Calculated properties

GeSi11 (space group C2) was studied in r2SCAN, where its hole eff. mass (directional harmonic avg.) equals 0.212 m_e.